When a (11$\bar{2}$0)-oriented LiBiTeI$_{2}$ surface (space group No. 156) is calculated with r²SCAN+rVV10, the γ$_{surf}$ is 0.32 J/m².

When the (331) surface of galaxite (MnAl$_{2}$O$_{4}$) is calculated with r²SCAN+U (remark: may be polar), the γ$_{surf}$ is 1.93 J/m².

When the (101) surface of chalcopyrite CuInS2 (space group I-42d) is calculated with DFT-r2SCAN, the γ$_{surf}$ is 0.53 J/m².

When the (100) surface of Ga2Si2O7 (space group C2/c) is calculated with DFT-r2SCAN, the γ$_{surf}$ is 0.87 J/m².

When a (110)-oriented AlBN$_{2}$ surface (space group No. 33) is calculated with DFT-r2SCAN, the γ$_{surf}$ is 1.63 J/m².

When the (11-1) surface of AgMo2(PO4)3 (space group C2/c) is calculated with r²SCAN+rVV10, the γ$_{surf}$ is 0.94 J/m².

We ran DFT-r2SCAN on a (131)-oriented CuMg$_{5}$O$_{6}$ surface (space group No. 12) and found that its γ$_{surf}$ is 1.04 J/m².

When the (0001) surface of RbSrCaNF2 (space group P3m1) is calculated with DFT-r2SCAN (remark: may be polar), the γ$_{surf}$ is 0.50 J/m².

We ran r²SCAN+rVV10 on a (011)-oriented NiIrSb$_{2}$ surface (space group No. 58) (nonmagnetic calculation) and found that its γ$_{surf}$ is 1.29 J/m².

When the (105) surface of TaW4 (space group I4/mmm) is calculated with DFT-r2SCAN, the γ$_{surf}$ is 3.42 J/m².

We ran r²SCAN+rVV10 on a (11$\bar{2}$2)-oriented RhPdBi$_{2}$ surface (space group No. 164) and found that its γ$_{surf}$ is 1.07 J/m².

We ran DFT-r2SCAN on a (10$\bar{1}$0)-oriented Na$_{3}$SrNb$_{4}$O$_{12}$ surface (space group No. 167) and found that its γ$_{surf}$ is 1.23 J/m².

We ran DFT-r2SCAN on a (0001)-oriented Ni$_{2}$PdPt$_{2}$ surface (space group No. 166) and found that its γ$_{surf}$ is 1.11 J/m².

When a (0001)-oriented TaNi$_{4}$Be surface (space group No. 160) (nonmagnetic calculation) is calculated with DFT-r2SCAN, the γ$_{surf}$ is 2.64 J/m².

We ran r²SCAN+rVV10 on the (10-11) surface of Ir2Si3S3 (space group R-3) (remark: may be polar) and found that its γ$_{surf}$ is 1.46 J/m².

When a (2$\bar{3}$1)-oriented TlCuZn$_{12}$S$_{14}$ surface (space group No. 1) is calculated with DFT-r2SCAN, the γ$_{surf}$ is 0.53 J/m².

When a (100)-oriented BaSnS$_{2}$ surface (space group No. 14) is calculated with DFT-r2SCAN, the γ$_{surf}$ is 0.35 J/m².

When a (110)-oriented Sc$_{3}$InO$_{6}$ surface (space group No. 54) is calculated with DFT-r2SCAN, the γ$_{surf}$ is 1.42 J/m².

When a (20$\bar{2}$1)-oriented PtIn surface (space group No. 194) is calculated with DFT-r2SCAN, the γ$_{surf}$ is 1.15 J/m².

When a (101)-oriented ordered Sn$_{0.025}$Ge$_{0.625}$Si$_{0.35}$ surface (space group No. 81) is calculated with DFT-r2SCAN, the γ$_{surf}$ is 1.26 J/m².

When a (10$\bar{1}$)-oriented In$_{8}$Ga$_{16}$AsN$_{23}$ surface (space group No. 6) is calculated with DFT-r2SCAN, the γ$_{surf}$ is 1.48 J/m².

We ran DFT-r2SCAN on a (111) slab of Pd3AuN (palladium gold nitride) (space group Pm-3m) and found that its γ$_{surf}$ is 1.37 J/m².

When a (213)-oriented Li$_{2}$AgAsS$_{4}$ surface (space group No. 82) is calculated with r²SCAN+rVV10 (remark: may be polar), the γ$_{surf}$ is 0.52 J/m².

We ran DFT-r2SCAN on a (201)-oriented ordered Ge$_{0.75}$Si$_{0.25}$O$_{2}$ surface (space group No. 12) and found that its γ$_{surf}$ is 1.19 J/m².